Calculated properties

MnSbO2At in P21/m, monoclinic by r2SCAN meta-GGA -> site-averaged Mn spin moment (incl. induced contributions) 4.95 μB
FeO in C2/m by r2SCAN meta-GGA -> site-averaged Fe spin moment (incl. induced contributions) 3.86 μB
CdMnAl4Se8 (cadmium manganese aluminum selenide) in P-4, tetragonal by r²SCAN+rVV10 -> site-averaged Mn spin moment (incl. induced contributions) 5 μB
La2Fe2Si2N in C2/m, monoclinic by r2SCAN meta-GGA -> site-averaged Fe spin moment (incl. induced contributions) 2.07 μB
TiV2Se4 (titanium vanadium selenide) in C2/m, monoclinic by r2SCAN meta-GGA -> site-averaged V spin moment (incl. induced contributions) 2.33 μB
NiCr2S4 in C2/m by r2SCAN meta-GGA -> site-averaged Ni spin moment (incl. induced contributions) 1.67 μB, site-averaged Cr spin moment (incl. induced contributions) 2.8 μB
Zr4CoZn intermetallic in P4/mcc, tetragonal by r2SCAN meta-GGA -> site-averaged Co spin moment (incl. induced contributions) 0.51 μB
GeVSe3 in P-1, triclinic by r²SCAN+rVV10 -> site-averaged V spin moment (incl. induced contributions) 2 μB
ScMnAl5 intermetallic in P4/mmm, tetragonal by r2SCAN meta-GGA (remark: With all its spins parallel, the crystal lies 12 meV per spin above this order in r2SCAN, which is far less than in the model. So its spins don't follow the model, and none of these values can be relied on) -> site-averaged Mn spin moment (incl. induced contributions) 2.36 μB
YScAs in I4/mmm by r2SCAN meta-GGA -> site-averaged Sc spin moment (incl. induced contributions) 1.29 μB
Mg2CoBr6 (magnesium cobalt bromide) in P-31m, trigonal by r²SCAN+U+rVV10 -> site-averaged Co spin moment (incl. induced contributions) 3 μB
RbTlMnBr6 (rubidium thallium manganese bromide) in P-31c, trigonal by r²SCAN+U+rVV10 -> site-averaged Mn spin moment (incl. induced contributions) 3 μB